Simulation summary

monoclinic VSb(PO4)2 [P2_1/m]
functional: r2SCAN+U
mean phonon frequency (V): 291 cm-1
mean phonon frequency (Sb): 145 cm-1
mean phonon frequency (P): 633 cm-1
mean phonon frequency (O): 504 cm-1

orthorhombic La2O2(O2) [Immm]
functional: r²SCAN
mean phonon frequency (La): 144 cm-1
mean phonon frequency (O): 348 cm-1

rhombohedral MgMnIn4Se8 [R3m]
functional: r2SCAN+rVV10
mean phonon frequency: 139 cm-1
Debye temperature of the mean phonon frequency: 267 K
widest phonon gap: 21 cm-1
zero point energy: 25.9 meV/atom
isochoric specific heat at 298 K: 0.285 J/(g K)

cubic Na2PtH6 [Fm-3m]
functional: r²SCAN
mean phonon frequency (Na): 149 cm-1
mean phonon frequency (Pt): 101 cm-1
mean phonon frequency (H): 1153 cm-1

Zr2Ni2AlSb [I-42d]
functional: r²SCAN
mean phonon frequency (Zr): 178 cm-1
mean phonon frequency (Ni): 200 cm-1
mean phonon frequency (Al): 283 cm-1
mean phonon frequency (Sb): 152 cm-1

monoclinic AgCrHfS4 [Cm]
functional: r²SCAN
mean phonon frequency (Ag): 59 cm-1
mean phonon frequency (Cr): 215 cm-1
mean phonon frequency (Hf): 106 cm-1
mean phonon frequency (S): 256 cm-1

tetragonal MgNiO2 [I4_1/amd]
functional: r2SCAN+U
mean phonon frequency (Mg): 344 cm-1
mean phonon frequency (Ni): 234 cm-1
mean phonon frequency (O): 440 cm-1

rhombohedral NaNdSe2 [R-3m]
functional: r2SCAN+rVV10
mean phonon frequency (Na): 141 cm-1
mean phonon frequency (Nd): 108 cm-1
mean phonon frequency (Se): 130 cm-1

hexagonal GeS (germanium(II) sulfide) [P6_3mc]
functional: r2SCAN+rVV10
mean phonon frequency (Ge): 137 cm-1
mean phonon frequency (S): 235 cm-1

rhombohedral K2Zr(NH2)6 [R-3c]
functional: r²SCAN
mean phonon frequency (K): 93 cm-1
mean phonon frequency (Zr): 197 cm-1
mean phonon frequency (N): 445 cm-1
mean phonon frequency (H): 1627 cm-1

A-site-ordered perovskite HoCu3Fe4O12 [Im-3]
functional: r2SCAN+U
mean phonon frequency (Ho): 84 cm-1
mean phonon frequency (Cu): 270 cm-1
mean phonon frequency (Fe): 255 cm-1
mean phonon frequency (O): 443 cm-1

orthorhombic Li2CdSiO4 [Pmn2_1]
functional: r²SCAN
mean phonon frequency (Li): 432 cm-1
mean phonon frequency (Cd): 124 cm-1
mean phonon frequency (Si): 577 cm-1
mean phonon frequency (O): 480 cm-1

orthorhombic Mg3MnTe4 [Pmn2_1]
functional: r2SCAN+rVV10
mean phonon frequency (Mg): 226 cm-1
mean phonon frequency (Mn): 153 cm-1
mean phonon frequency (Te): 94 cm-1

hexagonal Bi2Nb3S6 [P6_3/mcm]
functional: r²SCAN
mean phonon frequency (Bi): 64 cm-1
mean phonon frequency (Nb): 206 cm-1
mean phonon frequency (S): 296 cm-1

orthorhombic YGe [Pnma]
functional: r²SCAN
mean phonon frequency (Y): 146 cm-1
mean phonon frequency (Ge): 151 cm-1

monoclinic ordered HgGeAs1.5P0.5 [C2]
functional: r2SCAN+rVV10
mean phonon frequency: 164 cm-1
Debye temperature of the mean phonon frequency: 315 K
widest phonon gap: 39 cm-1
zero point energy: 30.5 meV/atom
isochoric specific heat at 298 K: 0.232 J/(g K)